DFT results

PBEsol (partly with r²SCAN force constants) + T-matrix and Boltzmann transport predicts that a Fe_i center in monoclinic gallium oxide (defect conc. 1E20/cm3, q = +3, 5 unpaired e⁻, directional avg., excl. free-carrier scattering) (remark: the same calculation in r2SCAN missed its lab check on dopants that give free carriers; the defect's scattering is probably a little low; leaves out scattering by the defect's spin or reorientation; probably a little high, from the phonon mesh; rough, as a distortion around the defect is nearly unstable) has a loss of lattice thermal conductivity (LTC) at 300 K of 36 % and an excess thermal resistivity at 300 K of 33 m K/kW.
HSE06 (partly with r²SCAN force constants) + T-matrix and Boltzmann transport predicts that Na on Si's site in zinc-blende GeSi (F-43m) (ordered model, neutral, 1 unpaired electron, 1e20 defects/cm³) (remark: the same calculation in r2SCAN missed its lab check; leaves out scattering by the defect's spin or reorientation; may not be converged in the phonon mesh; the change in the bonds probably reaches beyond the atoms calculated; rough, as its spin state depends on the k-points; the real, disordered material conducts heat much less well; rough, as an atom is too loosely held to be harmonic) has a loss of lattice thermal conductivity (LTC) at 300 K of 77 % and an excess thermal resistivity at 300 K of 26 m K/kW.
r²SCAN + T-matrix and Boltzmann transport predicts that interstitial Ni in rutile SnO2 (P42/mnm) (charge +2, 2 unpaired electrons, no free-carrier scattering, 1e20 defects/cm³, averaged over directions) (remark: this method missed its lab check on dopants that give free carriers; the defect's scattering is probably a little low; leaves out scattering by the defect's spin or reorientation) has a loss of lattice thermal conductivity (LTC) at 300 K of 30 % and an excess thermal resistivity at 300 K of 9.2 m K/kW.
r²SCAN + T-matrix and Boltzmann transport gives a Cr_Al center in aluminum arsenide (defect charge -1, spin moment 4 μ_B, concentration 1·10²⁰ cm⁻³, neglecting scattering by free electrons and holes) (remark: this method missed its lab check on dopants that give free carriers; the defect's scattering is probably a little low; leaves out scattering by the defect's spin or reorientation) a loss of lattice thermal conductivity (LTC) at 300 K of 77 % and an excess thermal resistivity at 300 K of 34 m K/kW.
HSE06 (partly with r²SCAN force constants) + T-matrix and Boltzmann transport gives V_O in indium gallium zinc oxide (R3m) (ordered cell, site: O, coordination: 1 Ga + 3 Zn, charge: 0, defect conc.: 1E+20 cm-3, directional avg.) (remark: the same calculation in r2SCAN missed its lab check; the real, disordered material conducts heat much less well; probably a little high, from the phonon mesh; a lower structure may have been missed; this charge state may not be the stable one) a loss of lattice thermal conductivity (LTC) at 300 K of 20 % and an excess thermal resistivity at 300 K of 10 m K/kW.
PBEsol (partly with r²SCAN force constants) + T-matrix and Boltzmann transport gives a Fe_C center in 4H-silicon carbide (4H, C(k) site, q = +1, 1 unpaired electron, off-site Fe resembling an interstitial next to a vacancy, phonon scattering by free carriers neglected, 1e20 defects/cm³, orientationally averaged) (remark: the same calculation in r2SCAN missed its lab check on dopants that give free carriers; the defect's scattering is probably a little low; leaves out scattering by the defect's spin or reorientation; may not be converged in the phonon mesh; from a small supercell, whose images affect the defect strongly) a loss of lattice thermal conductivity (LTC) at 300 K of 72 % and an excess thermal resistivity at 300 K of 6.0 m K/kW.
r²SCAN + T-matrix and Boltzmann transport gives a Se_N center in beta-silicon nitride (N 2c site on the threefold axis, -1 charge state, free-carrier scattering neglected, defect concentration 1 × 10²⁰ cm⁻³, directionally averaged) (remark: this method missed its lab check on dopants that give free carriers; the defect's scattering is probably a little low; may not be converged in the phonon mesh; this method makes the pure crystal's conductivity far too high; a defect's relative effect may be much too large) a loss of lattice thermal conductivity (LTC) at 300 K of 64 %.
r²SCAN + T-matrix and Boltzmann transport gives a Pd_Ga center in gallium nitride (charge q = 0, 2S = 3, n_def = 1×10²⁰ cm⁻³, direction-averaged) (remark: this method missed its lab check; leaves out scattering by the defect's spin or reorientation) a loss of lattice thermal conductivity (LTC) at 300 K of 49 % and an excess thermal resistivity at 300 K of 4.0 m K/kW.
PBEsol (partly with r²SCAN force constants) + T-matrix and Boltzmann transport predicts that a Pt_i center in indium phosphide (charge state 0, 1×10²⁰ defects per cm³) (remark: the same calculation in r2SCAN missed its lab check; from a small supercell, whose images affect the defect strongly; rough, as an atom is too loosely held to be harmonic) has a loss of lattice thermal conductivity (LTC) at 300 K of 79 % and an excess thermal resistivity at 300 K of 72 m K/kW.
PBEsol (partly with r²SCAN force constants) + T-matrix and Boltzmann transport gives a Pd_Mg center in magnesium oxide (defect charge +2, concentration 1e20 cm⁻³, carrier-phonon scattering not included) (remark: the same calculation in r2SCAN missed its lab check on dopants that give free carriers; the defect's scattering is probably a little low) a loss of lattice thermal conductivity (LTC) at 300 K of 27 % and an excess thermal resistivity at 300 K of 6.8 m K/kW.